When a vacuum-separated ZrO2 (100) slab containing 6 cation planes and constructed from the antipolar orthorhombic structure (space group Pbca) (top and bottom surfaces each with 1 HCl added per 27 Å², Miller indices of the 10.1 × 5.3 × 5.1 Å cell) is calculated with r2SCAN+rVV10 (remark: not checked against measurements), the average bond length of 2-fold coordinated surface Cl is 2.75 Å, the average Bader charge on surface Cl atoms bonded to 2 cations is -0.69 e, the average bond length of 2-fold coordinated surface O is 1.94 Å, the average Bader charge on surface O atoms bonded to 2 cations is -1.17 e, the average bond length of 4-fold coordinated surface O is 2.20 Å and the average Bader charge on surface O atoms bonded to 4 cations is -1.37 e.